Computed values

Crystal, Symmetry, System, Method, Remark, Result
C3 Ge1 Hf4, P6₃/mmc, "neutral Hf-site vacancy (6-fold site), 48-atom cell", PBEsol, -, DOS within ~0.4 eV of EF 0.231 states/eV per atom
Hf2MoC2N, Imm2, -, r2SCAN, -, lattice constant a 3.210 Å; lattice parameter b 4.460 Å; lattice constant c 9.688 Å; mass density 11.76 g/cm3; average nearest-neighbor distance ⟨dNN⟩ 2.214 Å; mean Hf–neighbor distance (6 nearest neighbors) 2.256 Å
Al5 Mo1, R3̄c, "Au on the Mo site, 1 in 8", PBEsol, -, ΔE_sub 1.9 eV
Fe1 Ir2 W1, P4/mmm, "neutral Fe-site vacancy, 32-atom cell", r2SCAN, -, DOS within ~0.4 eV of EF 0.651 states/eV per atom; near-EF spin polarization -5.49 %; total spin moment per cell 12.1 μ_B; highest spin magnetic moment among all atomic sites 2.458 μ_B
In2 Pd1, I4/mcm, -, GAM, -, DOS within ~0.4 eV of EF 0.413 states/eV per atom
Ge2 Pd1 Zr2, P4/mbm, "(100) surface, 6.6 Å film", PBEsol+DMFT, -, largest persistent d-electron local moment in the paramagnet 0.021 μ_B; maximum instantaneous local moment of a d shell 0.766 μ_B; mass enhancement m*/m 1.005
Ag1 Al3 Ti2, R3̄m, -, r2SCAN, -, DOS within ~0.4 eV of EF 0.523 states/eV per atom; near-EF spin polarization -34.51 %; highest spin magnetic moment among all atomic sites 0.854 μ_B
C1 Sb1 Ti2, P6₃/mmc, "(112̄0) surface, 8.0 Å film", PBEsol, doubtful, DOS within ~0.2 eV of EF 0.629 states/eV per atom